Calculated properties

rhombohedral Zr2VNi3 (R-3m) by PET-OMat-S (machine-learned potential) => volume per atom 14.6 Å³ per atom